{"compound": "Mg3CdTe4", "space_group": "P-43m", "system": "(210) facet, top layer Cd (out of MgCd), then a half-occupied layer of Te, a half-occupied layer of Mg and 2 Te, from the bulk band edges", "method": "DFT-HSE06", "ionisation energy [eV]": 5.98}
{"compound": "Ni5O6", "space_group": "C2/m", "method": "DFT-r2SCAN", "E_form [eV atom⁻¹]": -1.10}
{"compound": "GaAl2As3", "space_group": "Cc", "system": "arsenic-site vacancy, Wyckoff position 4a (0.37, 0.42, 0.12)", "method": "r²SCAN with HSE06 band edges", "remark": "further charges may be stable", "zero-phonon line (ZPL) for hole capture at q = -1 [eV]": 1.04, "E_rel (h⁺ capture at q = -1) [eV]": 0.48, "mean energy of the phonons coupled to hole capture by a centre of charge -1 [meV]": 15, "lower limit of the Huang-Rhys parameter for hole capture at q = -1": 31.1, "classical NMP hole-capture barrier (initial charge state -1) [eV]": 0.17, "emission maximum assuming radiative hole capture by a center of charge -1 [eV]": 0.56}
{"compound": "HgCd2O3", "space_group": "R-3m", "system": "Li on Cd's site, in equilibrium with the phases into which the crystal would decompose", "method": "r²SCAN with HSE06 band edges", "ΔHf (EF = E_VBM + Eg/2) [eV]": 1.55}